First-principles data

Within r²SCAN+rVV10, F2 adsorbate on the clean (100) surface of copper (coverage 0.99 per nm², reacted: split into 2 × F (on Cu), 1 F-F bond opened) is found to have a total Bader charge of the atoms originally in the adsorbate of -1.42 e and a change in work function on adsorption (ΔΦ) of 0.51 eV. the ClF3/Cu2O(111) adsorption system with a bare substrate (coverage 0.81 per nm², reacted: split into Cl (on Cu) and 3 × F (on Cu), 3 Cl-F bonds opened) was studied in r²SCAN+rVV10 (remark: the gap nearly closes, so it's sensitive to the cell and method; distant slab atoms move, so it may depend on the cell's size; the surface is metastable, as it has a lower form), where its total Bader charge of the atoms originally in the adsorbate equals -2.65 e, its adsorption-induced vacuum level shift equals 1.07 eV and its modulus of the adsorbate's Hirshfeld-projected spin magnetic moment equals 0.03 Bohr magnetons. Within r²SCAN+rVV10, 1,3-dimethylimidazol-2-ylidene adsorbed on TiN(111), with a full layer of O in the places of the next N, and H on one O in three (coverage 1.08 per nm², reacted: C5H9N2 (with H from the surface, unbound)) (remark: an idealized termination) is found to have a total Bader charge of the atoms originally in the adsorbate of 0.75 e and a change in work function on adsorption (ΔΦ) of -1.91 eV.